GGA-PBEsol predicts that Ag3Cd3Sn2 (space group Pmm2) has a cell volume per atom of 21 A^3/atom.
GGA-PBEsol predicts that La4Mn3FeSi4 (space group Pmm2) (-1.5% biaxial strain in the (001) plane) has a lattice parameter a of 3.973 angstrom, a b lattice parameter of 7.906 angstrom, a c lattice constant of 7.460 angstrom, a density of 6.297 g/cm³, an average distance from each atom to its closest neighbor of 2.563 angstrom and a minimum distance from La to its nearest neighbors of 3.007 angstrom.
GGA-PBEsol predicts that NbVN2 (space group P-6) ((0001) biaxial strain, ε = +1.5%) has a cell volume per atom of 10 A^3/atom.
r²SCAN+D4 gives CuGaSiO4 (space group Cc) (+0.5% biaxial strain in the (001) plane) a cell volume per atom of 11 A^3/atom.
PET-OMat-S (machine-learned potential) gives Co4B3 (space group C2/c) (ε_[001] = -0.5%, uniaxial) a strain-induced change in total energy of 0.169 meV per atom and a σ (uniaxial, tension positive) of -1.357 GPa.
LDA predicts that HfWSi4 (space group F222) has a density of 9.169 g/cm³, an average distance from each atom to its closest neighbor of 2.529 angstrom, a lattice parameter a of 4.761 angstrom, a b lattice parameter of 8.402 angstrom, a c lattice constant of 8.595 angstrom and a Hf-site bond length averaged over the 14 nearest neighbours of 2.853 angstrom.
RPBE+D3 predicts that GaAlP2 (space group P-4m2) ((100) biaxial strain, ε∥ = -2.4%, ε⊥ = 0) has an electron band mass of 0.35 m_e.
GGA-PBE predicts that IrNi2Cu2Al5 (space group Cm) ((001) biaxial strain, ε = +1%) has a calculated electronic band gap of 0.0 eV.
PBE+U predicts that Ba2NiCo2O6 (space group R-3m) has a formation energy from the elements of -1.9 eV/atom.
PBE+U gives Mn2CrGaO5 (space group P63/mmc) a maximum site-projected spin moment of 4.550 μ_B.
r²SCAN gives osmium diselenide (OsSe2) (space group Pnnm) a calculated direct band gap of 0.832 eV.
r²SCAN gives a 2D sheet of GeSb2SeTe3 (biaxial strain ε∥ = -1.5%) (remark: doubtful) an E_vac − E_CBM of 4.3 eV.
r²SCAN predicts that stage-1 rubidium graphite (at p = 8 GPa) (remark: doubtful) has a DOS near EF (about ±0.4 eV) of 0.163 states/eV per atom.
GGA-PBEsol predicts that a 2D sheet of HfSnS4 has an E_vac − E_CBM of 6.3 eV.
PET-MAD-S 1.6 (machine-learned potential) gives SnSi3C4 (space group P-43m) (ε_[111] = +1%, uniaxial) a cell volume per atom of 12 A^3/atom.
GGA-PBE gives Lu3Mn2C6 (space group P63/m) a lattice parameter a of 7.995 angstrom and a c lattice constant of 4.842 angstrom.